DFT results

Ba6CeO8 [Fm-3m, cubic] by DFT-HSE06 → lattice thermal conductivity along the most conductive direction at 300 K from the Boltzmann transport equation with HSE06 1.60 W/mK
Sc2PS [R-3m, rhombohedral] by DFT-r2SCAN → ρph(300 K) along the best-conducting direction (r2SCAN, SOC-corrected where applicable) 14.05 μΩ-cm
MnCo5Al4 [P4/mmm, tetragonal] by DFT-r2SCAN → mean atomic volume 11.4 Å³ per atom
Ti2Ni3P3 [Pnma, orthorhombic] by DFT-r2SCAN → G 91 GPa, modulus of elasticity 235 GPa
pyrite-type PdSb2 by r2SCAN+rVV10 → magnetization M 0.00 Bohr magnetons per atom
monoclinic Cu2GeS3 [Cc] by r2SCAN+rVV10 → volumetric mass density 4.54 g/cc, signed distance to the hull of all other phases (positive above) 8 meV atom⁻¹, crystal binding energy relative to isolated atoms 4.01 eV per atom [expt.: density 4.36 g/cm³]
W2B [I4/m, tetragonal] by DFT-PBEsol → K0 349 GPa
SrNi2As2 [I4/mmm, tetragonal], (105) slab, no spin by DFT-r2SCAN → surface energy σ 0.71 J/m2